Formula & Symmetry & Case & Theory & Remark & Result \\
\hline
HfZrO4 & Pc & Ag on Hf's site, net spin 1 μB at charge -2 and 0 μB at charge -3 & DD-r²SCAN & the host also self-traps holes; such values missed their lab check & emission linewidth at 0 K for hole capture by the -3 charge state 0.53 eV \\
As in place of one Zr atom 1.1 Å below the Si-terminated ZrSi2(021) surface & - & axes c < a < b, As relaxes off the site & rev-vdW-DF2 & this method missed its lab check on pure metals; metastable, as a structure with a displaced host atom lies lower & substitution energy of As for Zr (As referenced to gas-phase AsH$_{3}$ minus 3/2 H$_{2}$, Zr to solid Zr) 2.46 eV \\
β-Si3N4(0001) with 6.0 NH2 and 6.0 NH per nm² & - & band of the symmetric N-H stretch of NH2 bonded to Si (one mode per cell) at the reacting site after the step N-H* + Hf(NMe2)4 → N-Hf(NMe2)3* + HNMe2, 1.5 nm² cell & rev-vdW-DF2 & such values missed their lab check in r2SCAN+rVV10; the product may have lower forms & band position (harmonic approximation) 3377 1/cm \\
monoclinic hafnium oxide & P2$_{1}$/c, #14 & vacancy–Ca complex (Va$_{\mathrm{O}}$–Ca$_{\mathrm{Hf}}$), O site with 3 Hf ligands, mean bond length 2.08 Å, net spin moment 0 μB when the charge is 0 and 1 μB when it is -1, metastable geometry at charge -1 & DD-r²SCAN & the host also self-traps holes; such values missed their lab check & vertical emission energy for radiative hole capture at charge state -1 3.39 eV; vertical valence-band-to-defect transition energy, initial charge 0 6.18 eV \\
lone Ni adatom on the H-terminated 4H-SiC(0001) surface, one H per top-layer Si & - & surface reaction allowed & HSE06+D3(BJ)//r²SCAN+rVV10 & the same calculation in r2SCAN+rVV10 missed its lab check; it reacts with the surface, and a lower structure may well be missing & adatom adsorption energy vs. free atom, sign chosen so that positive means bound 2.18 eV \\
H at the coincidence interface of Cu(111) with N-terminated WC-type TaN(0001) & - & one solute atom per 0.66 nm², matched at 4:3 surface cells, rotated by 30°, TaN strained by -0.6% and -0.6% & GGA-PBEsol & not checked against measurements; an idealized interface, with no sites tried inside the TaN & min E$_{seg}$ vs. interstitial solute in bulk Cu (E$_{seg}$ < 0: segregation favored) -0.42 eV \\
CHF3 adsorbed on bare wurtzite ZnO(10-10) & - & coverage 0.75 per nm², intact & r²SCAN+rVV10 & - & surface preparation energy (distortion to the adsorption geometry) 0.05 eV; energy cost of distorting the adsorbate from its free geometry to its adsorbed geometry 0.03 eV; interaction energy between the deformed adsorbate and the deformed surface -0.70 eV; ΔE$_{c}$,nl on adsorption (nonlocal dispersion term) -0.20 eV; zero-point vibrational energy difference upon adsorption 0.02 eV; maximum adsorbate vibrational wavenumber (harmonic approximation) 3132 1/cm \\
F⁻-induced Si–O bond scission in the SiO$_{2}$ model cluster SiF$_{3}$-OSiH$_{3}$ in water & - & explicit solvation by 6 further H2O, 1 mol dm⁻³ etchant, by an associative mechanism & ωB97M-V/SMD//B3LYP-D4 & this method missed its lab check & G(first intermediate, adduct) − G(separated reactants) at 25 °C -36.0 kJ/mol; ΔG‡(TS2) with respect to the separated reactants for Si–O bond formation at 25 °C -19.1 kJ/mol; free energy of intermediate 2 (an adduct) with respect to the isolated reactants at 25 °C -43.0 kJ/mol; G$_{rel}$ of the 3rd intermediate (adduct, T = 25 °C, zero at isolated reactants) -20.0 kJ/mol; Gibbs free energy of the fourth intermediate (adduct) relative to the separated reactants at 25 °C -22.9 kJ/mol; Gibbs free energy of the fifth transition state (Si–O bond cleavage) relative to the separated reactants at 25 °C -12.2 kJ/mol \\
amorphous In-Zn oxide (In:Zn = 1:3) & - & O atom (bonded to 2 In and 2 Zn; 3.72 Å from the defect) at interstitial H (charge -1; as H on metal; nearest metals Zn at 1.6 Å, Zn at 1.7 Å, Zn at 2.0 Å, Zn at 2.6 Å and Zn at 3.4 Å) & LAK on r²SCAN geometries & such values missed their lab check; a learned potential made the glass; usually not the lowest form at this charge; the sign means little, as η is near 1 & ¹⁷O C_Q 2.38 MHz \\
WF$_{6}$ adsorbed on GaN(10$\bar{1}$0) with one OH on each top Ga and one H on each top N & - & coverage 1.01 per nm², reacted: WOF6 (with O from the surface, on Ga) & RPBE-D3//r²SCAN+rVV10 & not checked against measurements; other products may be lower & adsorption energy with surface reaction, referenced to the gas-phase molecule (exothermic negative) -0.77 eV \\
otherwise clean Si0.75Ge0.25(001)-2×1 & - & band of the bend of SiH bonded to three Si (2 modes per cell) at the reacting site before the step Cl* + H* → HCl(g) (at neighbouring atoms of two dimers in one row (Si-Cl and Si-H)), supercell cross-section 2.4 nm² & rev-vdW-DF2 & not checked against measurements & out-of-plane IR intensity per cell 0.0 km/mol \\
α-cristobalite SiO2(101) with 4.9 single silanols per nm² & - & reaction O-H* + CoCp(CO)2 → O-Co(CO)2* + CpH (first ligand exchange), 1.63 nm² cell & transition-state theory on HSE06-D3(BJ)//r²SCAN+rVV10 & r2SCAN+rVV10 missed its lab check on barriers; a spin crossing wasn't calculated & log10 of the rate constant in s⁻¹ from the adsorbed state at 100 °C -13.5; log10 of the rate constant in s⁻¹ from the adsorbed state at 200 °C -8.0; log10 of the rate constant in s⁻¹ from the adsorbed state at 300 °C -4.5; log10 of the rate constant in s⁻¹ from the adsorbed state at 400 °C -2.0 \\